Calculated properties

A metal with a share of the trapped electrons at an O vacancy holding one H (charge -1; with two electrons trapped on metals) in amorphous In-Ga-Zn oxide (In:Ga:Zn = 1:3:6) was studied in r2SCAN ΔSCF (remark: not checked against measurements; a learned potential made the glass; without the cell's charged background, about 0.2 eV higher per unit of positive charge; most sites may ionize in a larger cell; some sites include a lasting rearrangement of the glass; most sites are probably less stable than at charge +1), where its Zn 2p ⟨ΔEb⟩ over 21 Zn sites (zero at the mean Zn binding energy of the film without defects) equals -0.13 eV, its minimum Zn 2p core-level shift (CLS) across 21 Zn sites, referenced to the mean Zn binding energy in the defect-free film equals -0.75 eV and its Zn 2p core-level binding energy shift relative to the Zn average in the defect-free film (maximum over 21 sites where the atom is Zn) equals 0.38 eV.